Simulation summary

crystal; space group; method; density of states within about 0.4 eV of the Fermi energy [states/eV per atom]
MgZnZr4; #123; PBEsol; 0.973